DFT results

At the harmonic transition-state theory on RPBE//rev-vdW-DF2 level, CH3CN(ads) → CH3C(ads) + N(ads) on NiAl(110) with mixed Al/Ni termination shows a log₁₀ of the forward rate constant k_f (s⁻¹) at 200 °C of -3.7, a log₁₀ of the forward rate constant k_f (s⁻¹) at 300 °C of -0.9, a log₁₀ of the forward rate constant k_f (s⁻¹) at 400 °C of 1.1, a log10(k_rev/s⁻¹) at 300 °C, per site at unit coverages of 1.5 and a log10 of the reaction probability per gas-surface collision at 300 °C of -16.9.
At the r²SCAN+rVV10//rev-vdW-DF2 level, SiH2N(CH3)2* → N(CH3)2* + SiH2* on Si-terminated IrSi(011) (b < a < c) (remark: the same calculation in rev-vdW-DF2 missed its lab check) shows an energy barrier for the surface reaction from the adsorbed initial state of 0.61 eV.
According to DFT-PBEsol, a single Cu adatom on Ru(0001) with In in a quarter of its top layer (remark: not checked against measurements; the added element's arrangement is assumed) has a hopping diffusion barrier E_hop along the lowest-barrier direction of 0.634 eV.
At the DFT-r2SCAN level, a Ga atom (with a share of the trapped electrons; neighbours O at 1.88, 1.89 and 2.04 Å; nearest metal Zn at 2.87 Å; 1.6 Å from the defect) at an O vacancy (charge 0; the missing O was bonded to 1 In, 2 Ga and 1 Zn; nearest metals Ga at 1.6 Å, In at 2.1 Å, Ga at 2.2 Å, Zn at 2.5 Å and Ga at 2.9 Å) in low-density amorphous structure of InGaZnO4 at 4.75 grams per cubic centimetre (remark: a learned potential made the glass) shows a change in s-orbital occupation in the atomic sphere relative to the same atom in the defect-free structure of 0.15.
According to r²SCAN+rVV10, a surface Ir atom (bonded to H and 9 Ir, and to Si of the adsorbate; 0.2 Å above the adsorbate-free surface's top heavy atom; one of 3 alike) beside reacted SiH3(NMe2) (split into C2H6NSi (on Ir) and 3 × H (on Ir)) on clean (111) surface of iridium (θ = 0.98 nm⁻²) (remark: other products may be lower) has an Ir–H bond length of 1.59 Å, a shortest Ir-Ir bond distance of 2.66 Å, a longest Ir–Ir bond length of 2.89 Å and a substrate–adsorbate bond distance d(Ir–Si) of 2.31 Å.
At the optB88-vdW//rev-vdW-DF2 level, the Al3Ta(101) surface (space group I4/mmm) (outer planes as cut: Ta/Al/Al/Al at depths of 0.0/0.9/1.8/2.6 Å, axes: 3.8 × 3.8 × 8.6 Å) (remark: not checked against measurements) shows a specific surface energy (at mid-range chemical potentials) of 3.43 J m-2.
At the ωB97M-V/SMD//B3LYP-D4 level, the intermediate in the aqueous cleavage of the Mo-O bond of MoO2(OH)-OMoO2OH (a cluster model of MoO3) by HF2⁻ with NH4⁺ (3 further explicit waters, etchant at 1 mol/L, its parts already together, a path on which the metal first binds the new group; at this point: with the bond whole and a new group other than water on the metal) shows a Wiberg bond index (WBI) for the Mo-O bond to the departing group of 0.69, a charge of the central Mo in Knizia's intrinsic atomic orbital scheme of 1.95 e, an IAO partial charge of the leaving oxygen atom of -0.83 e and a Wiberg index of the Mo–F bond just formed of 0.40.
At the transition-state theory on PBE0-D3(BJ) level, the gas-phase reaction SiH3(OiPr) → SiH4 + Me2CO (remark: not checked against measurements) shows a common logarithm of the unimolecular rate coefficient in the high-pressure limit (s⁻¹), 200 °C of -17.2, a common logarithm of the unimolecular rate coefficient in the high-pressure limit (s⁻¹), 300 °C of -12.0 and a common logarithm of the unimolecular rate coefficient in the high-pressure limit (s⁻¹), 400 °C of -8.3.
At the r²SCAN+rVV10 level, rock-salt AlN doped with 16.7 at.% Y (cation basis) (fully relaxed, single Al40Y8N48 SQS) (remark: this method missed its lab check) shows a total energy relative to the wurtzite structure of 365.4 meV per formula unit.
According to r²SCAN+rVV10//rev-vdW-DF2, the reaction HCHO* → HCO* + H* on Ru/Si-terminated CsCl-type RuSi(110) (remark: not checked against measurements) has a reaction energy at infinite separation of the adsorbed species of 0.09 eV.
At the DFT-r2SCAN level, the recoil ejection of TiF from the surface of F-modified TiN(100) (5.6 F nm⁻² added to the bare surface) (surface-normal impulse toward the vacuum on all of TiF, linked to the slab by 5 Ti–N bonds, its Ti located 1.79 Å below the uppermost atom, 0.71 nm² cell at 0 K) shows a mean length of its Ti-N bonds to the surface (before the kick) of 2.17 Å, a Ti-F bond length within the group (before the kick) of 1.79 Å, a pre-recoil total Bader charge of the fragment of 1.40 e, a Bader effective charge of the struck titanium atom before momentum transfer of 2.03 e and a mean Bader charge on the bonded N neighbors before the kick of -1.68 e.
At the optB88-vdW//PBE0-D3(BJ) level, the gas-phase reaction Zn(N(CH3)2)(C2H5) → ZnH(C2H5) + CH3NCH2 (remark: not checked against measurements) shows a reaction enthalpy at 298 K of 95.5 kJ mol⁻¹.
At the LAK on r²SCAN geometries level, SiGe (F-43m) with Ga on 3.12% of the Ge sites (7.3×10²⁰ cm⁻³) (ordered alloy, periodic array of neutral dopants, at the undoped r2SCAN lattice, no spin-orbit coupling) (remark: the same calculation in HSE06 missed its lab check) shows a calculated band gap change of the undoped host at the same hole concentration in a jellium background of 0.015 eV, an optical effective mass for the same hole doping modelled by a uniform neutralising background instead of dopants of 0.335 m_0 and an unscreened intraband plasma energy ħω_p of the undoped host cell charged with an equal number of holes in jellium of 1.74 eV.
At the transition-state theory on ωB97M-V//PBE0-D3(BJ) level, the gas-phase reaction Mn(EtCp)2 + H2O → Mn(EtCp)(OH) + EtCpH (remark: not checked against measurements; a ground state's spin is unsure; the products need a change of spin; the barrier from the reactants' complex may be much higher) shows a log10 of the effective first-order rate constant in s⁻¹ for 100 Pa of coreactant at 200 °C of -14.6, a log10 of the effective first-order rate constant in s⁻¹ for 100 Pa of coreactant at 300 °C of -11.5 and a log10 of the effective first-order rate constant in s⁻¹ for 100 Pa of coreactant at 400 °C of -9.4.
According to ωB97M-V/SMD//B3LYP-D4, the intermediate in the aqueous cleavage of the Si-H bond of Si(GeH3)(OH)2-H (a cluster model of SiGe) by HF (3 further explicit waters, etchant at 1 mol/L, associative path; at this point: adduct) has a Wiberg bond index (WBI) for the Si-H bond to the departing group of 0.85, a charge of the central Si in Knizia's intrinsic atomic orbital scheme of 1.33 e, an IAO partial charge of the leaving hydrogen atom of -0.23 e and a Wiberg index of the Si–F bond just formed of 0.43.
According to rev-vdW-DF2, SiH3N(CH3)2 on Si-terminated tetragonal MoSi2(112) with 16.9 preadsorbed Si atoms/nm² (supercell area of 1.24 nm²) (remark: the surface itself rearranges; the layer has a lower arrangement that the search missed) has a d(N_ads–Si_surf), shortest of 2.00 Å, a C–N bond distance in the adsorbate of 1.49 Å, a N–Si bond distance in the adsorbate of 1.84 Å and a max. Si-H bond length (adsorbate) of 1.49 Å.
According to r²SCAN-D4//ωB97X-D3(BJ), the gas-phase dissociative ionization e⁻ + ZrF4(NMe3) → ZrF4 + NMe3⁺ + 2 e⁻ (remark: not checked against measurements) has a thermodynamic energy threshold E_thr at 0 K of 8.58 eV.
According to DFT-r2SCAN, Ti on the Si site adjacent to a H interstitial (Ti_{Si}–H_{i}) in beta-Si3N4 (space group P6_3/m) (charge -2, Cs symmetry, local vibrational mode: the 5th highest of 7, mostly of atoms other than the defect's H) has a fractional contribution to the mode kinetic energy from a Si neighbour 1.74 Å away from the H of the defect of 0.04.
At the ωB97M-V/C-PCM//B3LYP-D4 level, the aqueous cleavage of the Si-O bond of Si(OH)2F-OSi(OH)3 (a cluster model of SiO2) by H2O2 (keeping its O-O bond) (3 further explicit waters, etchant at 1 mol/L, associative path) (remark: this method missed its lab check) shows a Gibbs free energy of the product complex relative to the separated reactants at 25 °C of 45.7 kJ mol⁻¹.
According to DFT-r2SCAN, an O atom (bonded to 2 In and 1 Ga; 3.18 Å from the defect) at an O vacancy (charge +2; the missing O was bonded to 3 In and 1 Ga; nearest metals In at 2.2 Å, In at 2.3 Å, In at 2.4 Å, Ga at 2.4 Å and In at 3.1 Å) in amorphous In-Ga-Zn-O (In:Ga:Zn = 4:1:1) (remark: such values missed their lab check; a learned potential made the glass) has a C_Q(¹⁷O) of 5.15 MHz and an EFG asymmetry parameter η of 0.31.
According to scalar-relativistic r²SCAN, an isolated neutral F–Rb atom pair (lowest-lying state found, rV(r)/(Z_1Z_2) in atomic units) (remark: not checked against measurements) has a screening function φ(0.45 Å) of 0.0881, a screening function φ(0.5 Å) of 0.0730, a screening function φ(0.6 Å) of 0.0512, a screening function φ(0.7 Å) of 0.0351, a screening function φ(0.8 Å) of 0.0234 and a screening function φ(0.9 Å) of 0.0155.
According to r²SCAN+rVV10//rev-vdW-DF2, the elementary step NH* + O* → OH* + N* on NbSi2(10-12) with Si termination (remark: not checked against measurements; the surface itself rearranges) has a reaction energy at infinite separation of the adsorbed species of 0.83 eV.
At the r²SCAN on r²SCAN+rVV10 geometries level, a free-standing (011) film of 4 cation layers cut from polar orthorhombic (Pca21) Hf0.5Zr0.5O2 (polar axis c, Hf and Zr in alternate planes, bare) (remark: not checked against measurements; it may have no barrier to the lower form; only metastable) shows a vacuum level step across the film (positive-polarization side minus negative-polarization side) of -0.50 eV.
At the CCSD(T)//ωB97X-D3(BJ) level, gaseous TiCl(NH3) (name: amminechlorotitanium) (remark: not checked against measurements) shows an anion VDE of 0.79 eV.
According to ωB97M-V//ωB97X-D3(BJ), gaseous ZrO (name: zirconium monoxide) (remark: a ground state's spin is unsure; spin-contaminated; not a one-electron transition, so may not be a spectrum's first strong band) has a Zr 5s character of the vertically ionized orbital of 73 %, a Zr 4d character of the vertically ionized orbital of 21 %, a share of the vertical-ionization hole orbital not accounted for by the isolated atoms' occupied shells of 5 % and an rms radius of the hole orbital for vertical ionization of 1.9 Å.
According to HSE06-D3(BJ)//r²SCAN+rVV10, the etch step (*O)SiF3 + PF5(g) → *OPF4 + SiF4(g) (PF5 breaking the last Si-O back bond; once the site has reacted with 2 HF) on OH-terminated SiO2(101) (α-cristobalite, single silanols, 4.9 OH nm⁻²) (cell area 1.63 nm²) (remark: r2SCAN+rVV10 missed its lab check on barriers) has a ΔE‡ relative to the adsorbed reactants of 2.00 eV, an energy of the transition state with respect to the infinitely separated reactants of 1.66 eV, a reverse barrier height measured from the adsorbed product state of 2.04 eV and a ΔE_overall (maximum of later-state minus earlier-state energy, incl. desorption) of 2.00 eV.
According to rev-vdW-DF2//r²SCAN+rVV10, the reaction O-H* + HfCl4 → O-HfCl3* + HCl (first ligand exchange) on hydroxylated rutile-SnO2(110) carrying 4.7 terminal OH nm⁻² and 4.7 bridging OH nm⁻² (1.29 nm² supercell) (remark: r2SCAN+rVV10 missed its lab check on barriers; a higher saddle may lie on the way; sensitive to the slab's thickness) has an E_TS − E(separated reactants) of -0.68 eV and an activation energy of the reverse reaction starting from the adsorbed products of 0.18 eV.
At the RPBE//rev-vdW-DF2 level, the reaction Cu(acac)2* + H* → Cu(acac)* + Hacac* on Al-terminated θ-CuAl2(001) (Hacac: acetylacetone (enol), acac: acetylacetonate) (remark: this method puts whole depositions too far uphill; a bond is so stretched that an adsorbate may be little more than its pieces; the surface itself rearranges) shows a reaction energy at infinite separation of the adsorbed species of -0.76 eV.
At the r²SCAN+rVV10 level, the reaction SiCl2(g) + H* → SiHCl2* (insertion in a surface bond) at a surface C atom at a step's edge on hydrogen-terminated 4H-SiC (0001) with bilayer-height steps (2.62 nm² supercell) (remark: not checked against measurements) shows an adsorption energy prior to reaction, negative for binding of -0.42 eV and a reaction energy ΔE, separated reactants → product of -1.35 eV.
According to r²SCAN ΔSCF on r²SCAN+rVV10 geometries, an N atom (in C6H18HfN3; bonded to 2 C and Hf, and to Al of the surface; one of 2 alike) of the adsorbed product of the step Hf(NMe2)4 → Hf(NMe2)3* + NMe2* on bare (10-10) face of AlN (θ = 1.08 nm⁻²) (remark: its lab check passed, but had no case like this; the product may have lower forms) has a N 1s binding energy (referenced to the vacuum level of the adsorbate-free surface, calibrated to one measured line) of 403.64 eV, a ΔE_B(N 1s) relative to the substrate line of 2.53 eV, an initial-state term of ΔE_B(N 1s) relative to the substrate line of 2.08 eV and a ΔBE_final(N 1s) vs. substrate peak of 0.45 eV.
According to LAK ΔSCF on r²SCAN geometries, a Ti atom (bonded to 5 N at 2.05 to 2.15 Å and 1 O at 2.21 Å; in the electrode's outer plane) in a stack of amorphous Ta2O5 between TiN(001) electrodes (remark: atoms' shifts narrowly missed their lab check; one small model of the interface) has a Ti 2p3/2 core-electron binding energy (CEBE) from the Fermi level, with one-line calibration to experiment of 455.25 eV and a Ti 2p core-level shift (CLS) with respect to the mean line inside the electrode of 0.26 eV.
According to rev-vdW-DF2 on r²SCAN+rVV10 geometries, the reaction Si-CH3 + HBr → Si-Br + CH4 of one molecule with one Si-CH3 bond in organosilicate glass (SiCOH) with two methyl groups to three Si (modelled as Si27C18O45H54) (at one 1.83 Å bond picked as typical, with the attacked Si bonded to 3 O and 1 C, and the leaving C to 3 H and 1 Si at angles of 109°, 110° and 113° to the bond) (remark: the same calculation in r2SCAN+rVV10 missed its lab check on reaction energies; the glass is a bond-switching model) has a ΔE_r (free gas + empty glass → reacted glass + free gaseous byproduct, < 0 if favorable) of -0.85 eV.